According to rev-vdW-DF2, Al(CH₃) on CoAl(110) with mixed Al/Co termination (slab cell with a surface area of 0.91 nm²) (remark: not checked against measurements; the program warned about an electronic state) has a mean reaction energy per adsorbate for forming the adlayer from Al(s), CH₄(g) and H₂(g), at 5.5 nm⁻² of -1.00 eV.
According to rev-vdW-DF2, the band of the bend of CH bonded to two C and Hf (mixed with the C-C stretch of CH bonded to two C and Hf; the highest in wavenumber of 5 such; one mode per cell) at the reacting site after the step N-H* + Hf(MeCp)2Me(OMe) → N-Hf(MeCp)2(OMe)* + CH4 on (0001) face of beta-Si₃N₄ carrying 6.0 NH₂ sites and 6.0 NH sites per nm² (1.5 nm² per periodic cell) (remark: such values missed their lab check in r2SCAN+rVV10; the product may have lower forms) has an ω_harm of 1497 cm⁻¹.
According to ωB97M-V//ωB97X-D3(BJ), the dissociation of an isolated GeClI₃ molecule into GeClI₂ and I⁻ upon capture of a free electron (remark: not checked against measurements) has a thermodynamic threshold energy at 0 K of -0.67 eV.
According to HSE06 ΔSCF on r2SCAN+rVV10 geometries, a Ga atom (bonded to 3 C, and to O of the surface) of intact adsorbed GaMe3 on clean surface of InGaZnO₄ in the amorphous phase (at a coverage of 0.86/nm²) (remark: its lab check passed, but had no case like this; one small patch, and a learned potential made the glass; at best metastable, as a reacted form is lower) has a Ga 2p3/2 binding energy shift relative to the substrate peak of -0.94 eV.
According to r2SCAN+rVV10, a free-standing Hf₀.₅Zr₀.₅O₂ slab (parent phase: tetragonal P42/nmc, orientation: (101), cation layers: 5) (planes indexed in a 3.6 × 3.6 × 5.2 Å lattice, alternating hafnium and zirconium planes, 2 Cl replacing oxygen at each of 1 site(s) per 45 Å² per face) (remark: not checked against measurements; the k-mesh can miss a band edge) has an ionisation energy (mean of both faces) of 7.84 eV, an E_vac − E_CBM averaged over both faces of 3.91 eV and a theoretical E_gap (counting any surface states) of 3.94 eV.
According to PBE0-D3(BJ) on r2SCAN+rVV10 geometries, the reaction Si-O + H2O → Si-OH + H-O of one molecule with one Si-O bond in fluorosilicate glass (SiOF) with 7% F (modelled as Si36F8O68) (at one 1.62 Å bond picked for a low transition state, with the attacked Si bonded to 1 F and 3 O, and the leaving O to 2 Si at an angle of 135° to the bond) (remark: the same calculation in r2SCAN+rVV10 missed its lab check on reaction energies; the glass is a bond-switching model) has a reaction energy relative to the gas-phase molecule and the pristine glass (negative = exothermic) of -0.21 eV.
At the ωB97M-V//r2SCAN+rVV10 level, the reaction Hf(NMe2)4 → HfC8H24N4(H)* (in which the surface's O-H bond parts, with what it took from the surface in brackets; Hf(NMe2)4 = tetrakis(dimethylamido)hafnium) at a full inhibitor layer of butylamine (bound by BuNH2 + OH* → C4H10N* + H2O; 4.2 per nm²) on amorphous HfO2 with 6.7 OH per nm² (1.19 nm² cell) (remark: not checked against measurements; an unconfirmed saddle; one patch of a glass that a learned potential made) shows an ETS relative to the separated reactants of 0.06 eV, an activation energy Ea referenced to the adsorbed state of 0.91 eV and a change in transition-state energy on inhibition, inhibited minus uninhibited, most favourable site on each surface of 2.71 eV.
According to transition-state theory on r2SCAN+rVV10, RuO4 adsorbed on a full inhibitor layer of butylphosphonic acid (bound by BuPO3H2 + OH* → PC4H10O3* + H2O; 3.4 per nm²), less one molecule per cell, on amorphous SiO₂ with 4.1 OH/nm² (surface cell area 1.45 nm², p = 10 Pa) (remark: not checked against measurements; one patch of a glass that a learned potential made; the slab has a lower form; with estimated vibrations) has a log10 of the equilibrium fractional coverage by the intact molecule at 250 °C, ignoring reactions of -6.0.
At the r2SCAN+rVV10 level, bis(ethylcyclopentadienyl)ruthenium adsorbed on a full inhibitor layer of pyridine (bound by pyridine + H* → C5H6N*; 1.4 per nm²) on amorphous TiO₂ with 4.1 OH/nm² (in-plane cell area 1.46 nm²) (remark: not checked against measurements; one patch of a glass that a learned potential made; the reference layer relaxed to a lower form) shows a molecular adsorption energy (negative if bound) of -0.98 eV.
At the r²SCAN level, Ag-for-Ta substitution in amorphous Cu₅₀Ta₅₀ (averaged over sites) (remark: a learned potential made the glass) shows a Bader charge of Ag of -0.64 e, an atoms-in-molecules (AIM) volume of Ag of 17.8 Å^3, an Ag magnetic moment of 0.0 Bohr magnetons and a nearest-neighbour distance from Ag of 2.56 Å.
According to r²SCAN, an O vacancy with 2 N in place of 2 O beside it near the interface of amorphous Al₂O₃ on amorphous InGaZnO₄ (6.4 Å from interface 1 on the amorphous InGaZnO₄ side) (remark: one site in one model; a metastable level in HSE06; the glass itself may hold the carrier; includes a wider rearrangement of the stack; the same calculation in HSE06 missed its lab check) has a (+2/+1) charge transition level above the a-InGaZnO₄ VBM of 0.94 eV and a (+1/0) charge transition level above the a-InGaZnO₄ VBM of 0.39 eV.
At the r²SCAN level, an O atom (bonded to 3 In; 1.68 Å from the defect) at interstitial H (charge +1; as a hydroxyl; nearest metals In at 2.5 Å, In at 2.6 Å, In at 2.7 Å, In at 2.7 Å and In at 3.0 Å) in amorphous indium gallium zinc oxide with an atomic ratio of In:Ga:Zn = 5:1:3 (remark: not checked against measurements; a learned potential made the glass; without the cell's charged background, about 0.2 eV higher per unit of positive charge; with the core hole its sign may differ) shows an initial-state contribution to the O 1s binding energy shift from the average over O atoms in the defect-free film of 0.14 eV and an initial-state ΔBE(O 1s) vs. the same atom without the defect of 0.50 eV.